Computed values

formula, symmetry, functional, mean Bader charge (W) [e], mean Bader charge (Co) [e], mean Bader charge (P) [e]
WCoP8, "P-31c, trigonal", r2SCAN, 1.05, 0.24, -0.16